- wurtzite GaN (P63mc), As on N's site next to Be on Ga's site, charge 0, spin 1/2, about Cs symmetry, nucleus: Ga with 3 N at 1.92 to 1.94 Å and 1 As at 2.30 Å, 2.3 Å from the atom with the most spin, mean of 2 alike: PBEsol on HSE06 geometries (remark: the isotropic part lacks core polarization) A_iso(⁶⁹Ga) -20.6 MHz, Ga-69 dipolar hyperfine constant A_dip (A∥ = A_iso + 2A_dip) 4.93 MHz